{"compound": "F-transfer step from adsorbed CH3F to the Rh(100) surface, CH3F* → CH3* + F*", "method": "optB88-vdW//rev-vdW-DF2", "remark": "the same calculation in rev-vdW-DF2 missed its lab check; a lower path, on which other bonds change too, may exist", "E_a from the adsorbed reactant [eV]": 1.33, "TS energy vs. gas-phase reactant [eV]": 1.03}
{"compound": "reaction Ni(CH2CHCH2)(Cp)* → Ni(Cp)* + CH2CHCH2* on Ni/Si-terminated NiSi(111) precovered with 3.5 CH3 per nm²", "system": "1.16 nm² cell", "method": "rev-vdW-DF2", "remark": "this method missed its lab check on clean surfaces' barriers; the layer rearranges into a higher form than its reference, and a lower one may exist; DFT didn't follow the whole path", "E_a from the adsorbed reactant [eV]": 0.45, "TS energy vs. gas-phase reactant [eV]": -0.70}
{"compound": "decomposition of chemisorbed or physisorbed CH2CC to surface-bound CHCC and H on Hf/N-terminated HfN(100)", "method": "RPBE//rev-vdW-DF2", "E_a from the adsorbed reactant [eV]": 1.44}
{"compound": "reaction Ru(CH3)Cp(CO)2* → Ru(CH3)(CO)2* + (Cp)* on Ru(0001) precovered with 1.9 (Cp) per nm²", "system": "1.59 nm² cell", "method": "rev-vdW-DF2", "remark": "this method missed its lab check on clean surfaces' barriers; only an estimate, as no saddle converged", "E_a from the adsorbed reactant [eV]": 0.58, "TS energy vs. gas-phase reactant [eV]": -2.28}
{"compound": "the reaction AlH(CH3)Cl* → AlHCl* + CH3* on Al-terminated NiAl(100)", "method": "rev-vdW-DF2", "remark": "this method missed its lab check", "E_a from the adsorbed reactant [eV]": 0.48, "TS energy vs. gas-phase reactant [eV]": -2.06}
{"compound": "reaction Ir(EtCp)(cod)* → Ir(cyclo[C(CHCH3)CHCHCHCH])(cod)* + H* on Ir(111) precovered with 3.7 CO per nm²", "system": "1.61 nm² cell, cod: 1,5-cyclooctadiene", "method": "rev-vdW-DF2", "remark": "this method missed its lab check on clean surfaces' barriers", "E_a from the adsorbed reactant [eV]": 0.60}
{"compound": "the reaction H2O2* → OOH* + H* on Mo(110) precovered with 2.3 (EtCp) per nm²", "system": "1.75 nm² cell", "method": "rev-vdW-DF2", "remark": "this method missed its lab check on clean surfaces' barriers; an adsorbed state may be short-lived; only an estimate, as no saddle converged; the top lies below the separated reactants or products", "E_a from the adsorbed reactant [eV]": -0.08}